Simulation summary

Calculations on a B–Ti defect pair (B_Mg–Ti_Mg) in magnesium oxide (charge +2, spin 1/2, about C1 symmetry, nucleus: O with 5 Mg at 2.09 to 2.14 Å and 1 Ti at 2.15 Å, 2.15 Å from the atom with the most spin) with r2SCAN on HSE06 geometries (remark: in a test radical the isotropic part was over 25% off the all-electron value) yield an isotropic ¹⁷O hyperfine constant A_iso of -1.48 MHz and an anisotropic part b of the ¹⁷O hyperfine interaction (A∥ = a_iso + 2b) of -2.47 MHz.
Calculations on a Sn–W defect pair (Sn_Hf–W_Hf) in monoclinic hafnium oxide in P2_1/c (charge -2, spin 1, about C1 symmetry, nucleus: O with 1 W at 1.99 Å, 1 Hf at 2.04 Å and 1 Sn at 2.28 Å, 1.99 Å from the atom with the most spin) with hybrid DFT (HSE06) yield an isotropic ¹⁷O hyperfine constant A_iso of 0.07 MHz, an anisotropic part b of the ¹⁷O hyperfine interaction (A∥ = a_iso + 2b) of -2.67 MHz, a N↑ − N↓ in the atom's Voronoi cell of 0.064 electrons and an atomic p spin population ρ_p (PAW sphere) of 0.017 electrons.
Calculations on a Ti–F defect pair (Ti_Zr–F_i) in m-zirconia (charge -2, spin 1/2, about C1 symmetry, nucleus: O with 1 Ti at 2.00 Å and 2 Zr at 2.03 to 2.04 Å, 2.0 Å from the atom with the most spin) with DD-PBE0 on HSE06 geometries yield an isotropic ¹⁷O hyperfine constant A_iso of 4.52 MHz, an anisotropic part b of the ¹⁷O hyperfine interaction (A∥ = a_iso + 2b) of -2.15 MHz, a ¹⁷O NQCC of 1.77 MHz and a N↑ − N↓ in the atom's Voronoi cell of 0.017 electrons.
Calculations on a Zn–Zn defect pair (Zn_Al–Zn_Al) in α-alumina (charge -1, spin 1/2, about C1 symmetry, nucleus: O with 3 Al at 1.82 to 1.93 Å and 1 Zn at 1.92 Å, 3.91 Å from the atom with the most spin) with PBEsol on HSE06 geometries (remark: HSE06, which gave the structure, may spread the hole too far) yield an isotropic ¹⁷O hyperfine constant A_iso of -9.36 MHz, an anisotropic part b of the ¹⁷O hyperfine interaction (A∥ = a_iso + 2b) of -10.1 MHz, a ¹⁷O NQCC of 2.39 MHz and a N↑ − N↓ in the atom's Voronoi cell of 0.061 electrons.